freestanding (112)-oriented tetragonal HfO₂ (P42/nmc) thin film with a thickness of 3 cation layers, Miller indices referred to a 3.6 × 3.6 × 5.2 Å cell, clean surface, symmetry-constrained
functional: HSE06 on r²SCAN+rVV10 geometries
remark: not checked against measurements
energy of the crystal that it was cut from relative to the bulk monoclinic (P21/c) phase: 154.7 meV per cation

a free-standing (101) film of 8 cation layers cut from polar orthorhombic (Pca21) ZrO2, polar axis c, with 3 NH3 taken up on each face per 37 Å² cell
functional: PBEsol on r²SCAN+rVV10 geometries
remark: not checked against measurements
energy of the crystal that it was cut from relative to the bulk monoclinic (P21/c) phase: 52.3 meV per cation

a free-standing (101) film of 5 cation layers cut from polar orthorhombic (Pca21) Hf0.5Zr0.5O2, polar axis c, Hf and Zr in alternate planes, bare
functional: r²SCAN+rVV10
remark: not checked against measurements
energy of the crystal that it was cut from relative to the bulk monoclinic (P21/c) phase: 38.7 meV per cation